Calculated properties

According to LAK, O_N in the TiN(001)/a-HfO2/TiN(001) stack with 5.2 excess O per nm² (in the electrode's outer plane at interface 1, at a site bonded to 1 Hf + 5 Ti, 8.6×10¹³ per cm²) (remark: one site in one model) has a Bader charge of the O atom of -1.41 e.
At the r2SCAN level, an O_{P} center in c-boron monophosphide (remark: this charge state isn't settled) shows a Bader charge of the O atom (defect charge -1) of -1.54 e.
According to r2SCAN, interstitial O in Si2CN4 (Aea2) has a Bader charge of the O atom (defect charge 0) of -1.04 e and a Bader charge of the O atom (defect charge -2) of -1.65 e.
At the LAK level, interstitial O in a stack of monoclinic HfO2(010) between W(110) electrodes with 5.6 more O per nm² (3.5 Å inside the electrode from interface 1, 9.4×10¹³ per cm²) (remark: one site in one model) shows a Bader charge of the O atom of -1.36 e.
According to r2SCAN+rVV10, interstitial O in 2H-MoSe2 (P63/mmc) has a Bader charge of the O atom (defect charge 0) of -1.13 e and a Bader charge of the O atom (defect charge -1) of -1.12 e.
At the r2SCAN+rVV10 level, an O_{P} center in zincblende indium monophosphide (F-43m) shows a Bader charge of the O atom (defect charge +1) of -1.25 e, a Bader charge of the O atom (defect charge 0) of -1.27 e and a Bader charge of the O atom (defect charge -1) of -1.28 e.
According to r2SCAN, an O_{i} center in zincblende gallium monophosphide has a Bader charge of the O atom (defect charge 0) of -1.47 e and a Bader charge of the O atom (defect charge -2) of -1.33 e.
According to LAK, interstitial-type O defect in an electrode/dielectric/electrode stack of Ru(0001) and amorphous HfO2 (3.5 Å inside the electrode from interface 1, 10.5×10¹³ per cm²) (remark: one site in one model) has a Bader charge of the O atom of -1.02 e.
At the LAK level, O on N's site in a stack of amorphous HfO2 and amorphous SiO2 between TiN(001) electrodes with 1.7 more O per nm² (4.2 Å inside the electrode from interface 1 (with the amorphous HfO2), at a site bonded to 6 Ti, 8.6×10¹³ per cm²) (remark: one site in one model) shows a Bader charge of the O atom of -1.48 e.
At the HSE06 level, a single O atom adsorbed on a suspended 2H-MoTe2 monolayer (remark: the same atoms are lower as another defect; such sites, shapes and spins missed their lab check) shows a Bader charge of the O atom (charge -1) of -1.10 e.
According to LAK, interstitial oxygen in an a-HfO2 stack contacted on both sides by TaN(001) electrodes (3.3 Å inside the electrode from interface 1, 8.0×10¹³ per cm²) (remark: one site in one model) has a Bader charge of the O atom of -1.31 e.
At the HSE06 level, O replacing N in the TiN(001) / a-ZrO2 / TiN(001) stack (in the electrode's outer plane at interface 1, at a site bonded to 5 Ti, 8.6×10¹³ per cm²) (remark: one site in one model) shows a Bader charge of the O atom of -1.45 e.
At the HSE06 level, interstitial O in a stack of monoclinic HfO2(010) between Mo(110) electrodes with 5.6 more O per nm² (3.3 Å inside the electrode from interface 1, 9.4×10¹³ per cm²) (remark: one site in one model) shows a Bader charge of the O atom of -1.32 e.
At the r2SCAN level, an O_{N} center in InAl7N8 (Cm) (an ordered alloy, on the 4b site with 3 Al + 1 In neighbours at a mean 1.92 Å) shows a Bader charge of the O atom (defect charge +1) of -1.69 e.
At the PBEsol level, O replacing C in the TaC(001)/m-HfO2(001)/TaC(001) MIM stack (4.4 Å inside the electrode from interface 1, at a site bonded to 6 Ta, 7.5×10¹³ per cm²) (remark: one site in one model) shows a Bader charge of the O atom of -1.39 e.
At the LAK level, interstitial-type O defect in an electrode/dielectric/electrode stack of Pt(111) and amorphous Al2O3 (3.9 Å inside the electrode from interface 1, 9.9×10¹³ per cm²) (remark: one site in one model; run without spin) shows a Bader charge of the O atom of -0.86 e.
At the LAK level, O_N in the TiN(001)/a-SiO2/TiN(001) stack with 1.7 excess O per nm² (4.2 Å inside the electrode from interface 2, at a site bonded to 6 Ti, 8.6×10¹³ per cm²) (remark: one site in one model) shows a Bader charge of the O atom of -1.47 e.
At the r2SCAN+rVV10 level, a neutral O atom on N's site in GaN(0001)-(2×2):H with N adatoms (1.05 nm² cell) (remark: includes a rearrangement of the surface; the polar slab has an unscreened field) shows a Bader charge of the O atom (in an adatom's place) of -1.27 e.
At the LAK level, interstitial-type O defect in an electrode/dielectric/electrode stack of Ru(0001) and amorphous Al2O3 (3.5 Å inside the electrode from interface 1, 10.5×10¹³ per cm²) (remark: one site in one model) shows a Bader charge of the O atom of -1.02 e.